First-principles data

crystal	symmetry	theory	formation energy [eV per atom]
titanium tantalum telluride (TiTa2Te4)	C2/m	PET-OMat-S (machine-learned potential)	-0.43